Calculated properties

hawleyite (CdS), +2% biaxial strain in the (111) plane / DD-PBE0 / calculated smallest direct gap: 1.929 eV; vs lab value: unstrained CdS (sphalerite, F-43m): band gap 2.42 eV (298 K)
ZrSnO$_4$ (space group Cmmm) / GW (G0W0 from PBE) / calculated smallest direct gap: 3.813 eV